Task: estimate the r2SCAN meta-GGA result for VFeAs2 (Pmn21).
Answer: net magnetic moment 0.76 μB/atom